Calculated properties

[HSE06 on r2SCAN+rVV10 geometries] antipolar orthorhombic (Pbca) ZrO2 with Ti on 12.5% of the cation sites, clamped to the polar phase's (001) plane at +2% biaxial strain, in its own lowest orientation, one quasi-random Zr28Ti4O64 cell (remark: not checked against measurements): energy relative to the polar Pca21 film = 31.4 meV per formula unit
[r2SCAN+rVV10] polar o-HfO2 with 12.5% of the cations replaced by Ce, film constrained in plane to the (001) net of the polar phase, biaxially strained by -2%, own lowest-energy orientation, alloy modeled by one Hf28Ce4O64 SQS (remark: not checked against measurements): energy relative to the polar Pca21 film = -24.6 meV per formula unit
[r2SCAN+rVV10] P21/c HfO2 with 3.12% of the cations replaced by Be, charge-balanced by O vacancies at 1.56% site concentration, film constrained in plane to the (111) net of the polar phase, biaxially strained by 0%, own lowest-energy orientation, alloy modeled by one Hf31BeO63 SQS (remark: not checked against measurements; the monoclinic phase is strongly distorted): energy relative to the polar Pca21 film = 31.8 meV per formula unit
[HSE06 on r2SCAN+rVV10 geometries] P21/c-HfO2, coherent with the (101) plane of the polar phase at +3% biaxial strain, in its own most stable orientation (remark: not checked against measurements): energy relative to the polar Pca21 film = -38.6 meV per formula unit
[r2SCAN+rVV10] beryllium-doped tetragonal ZrO2 (space group P42/nmc) with Be on 3.12% of its cation sites and compensating vacancies on 1.56% of its O sites, film constrained in plane to the (001) net of the polar phase, biaxially strained by 0%, own lowest-energy orientation, alloy modeled by one Zr31BeO63 SQS (remark: this method missed its lab check): energy relative to the polar Pca21 film = 1.2 meV per formula unit
[r²SCAN] polar orthorhombic (Pca21) HfO2 with Ce on 6.25% of the cation sites, clamped to the polar phase's (001) plane at +1% biaxial strain, in its own lowest orientation, one quasi-random Hf30Ce2O64 cell (remark: not checked against measurements): energy relative to the polar Pca21 film = -5.0 meV per formula unit
[HSE06 on r2SCAN+rVV10 geometries] oxygen-deficient tetragonal Hf0.5Zr0.5O2 (P42/nmc), 1.56% of O sites vacant with no charge compensation, film constrained in plane to the (111) net of the polar phase, biaxially strained by +2%, own lowest-energy orientation, alloy modeled by one Hf16Zr16O63 SQS (remark: the same calculation in r2SCAN+rVV10 missed its lab check; the tetragonal cell is distorted, and is tetragonal only on average): energy relative to the polar Pca21 film = 28.1 meV per formula unit
[LDA] P21/c HfO2 with 6.25% of the cations replaced by Sc, charge-balanced by O vacancies at 1.56% site concentration, film constrained in plane to the (001) net of the polar phase, biaxially strained by +2%, own lowest-energy orientation, alloy modeled by one Hf30Sc2O63 SQS (remark: not checked against measurements): energy relative to the polar Pca21 film = -82.7 meV per formula unit